First-principles data

Ir<sub>2</sub>Sc<sub>7</sub>S<sub>2</sub> in Imm2, No. 44 / r2SCAN+rVV10 / net magnetization: 0.0 Bohr magnetons per atom
ScAsTe in Pnma, No. 62 / optB86b-vdW / net magnetization: 0.0 Bohr magnetons per atom
HgIn2SiAs4 in I-42m / HSE06+D3 / net magnetization: 0.0 Bohr magnetons per atom
Y6Ni2Cu in Immm / DFT (PBEsol) / net magnetization: 0.0 Bohr magnetons per atom
ytterbium dodecaboride in Fm-3m, No. 225 / DFT-LDA / net magnetization: 0.0 Bohr magnetons per atom
alpha-Ta2C in P-3m1 / DFT-LDA / net magnetization: 0.0 Bohr magnetons per atom
GaAu<sub>4</sub>Cu<sub>15</sub> in P4/mmm, No. 123 / r2SCAN meta-GGA / net magnetization: 0.0 Bohr magnetons per atom
Sc2SiTe in R-3m / r2SCAN+rVV10 / net magnetization: 0.0 Bohr magnetons per atom
Tb<sub>5</sub>SiTe<sub>4</sub> in I4/m, No. 87 / r2SCAN+rVV10 (remark: 4f moments left out) / net magnetization: 0.0 Bohr magnetons per atom
Cu<sub>2</sub>AgPSe<sub>4</sub> in I-42m, No. 121 / r2SCAN meta-GGA / net magnetization: 0.0 Bohr magnetons per atom
MoV<sub>7</sub>La<sub>8</sub>O<sub>32</sub> in P1, No. 1 / HSE06 hybrid DFT (remark: the magnetic order is undecided) / net magnetization: 0.0 Bohr magnetons per atom
Mn<sub>2</sub>Sm<sub>2</sub>O<sub>7</sub> in Fd-3m, No. 227 / r2SCAN meta-GGA (remark: 4f moments left out) / net magnetization: 0.5 Bohr magnetons per atom
Al<sub>4</sub>Co<sub>5</sub>Ge in P4/mmm, No. 123 / r2SCAN meta-GGA (remark: the magnetic order is undecided) / net magnetization: 0.0 Bohr magnetons per atom
Pd8C in Fm-3m / r2SCAN meta-GGA / net magnetization: 0.0 Bohr magnetons per atom
Ti<sub>2</sub>CrO<sub>5</sub> in P-1, No. 2 / r2SCAN+U / net magnetization: 0.0 Bohr magnetons per atom
Sn<sub>3</sub>CuBa in I4mm, No. 107 / r2SCAN meta-GGA / net magnetization: 0.0 Bohr magnetons per atom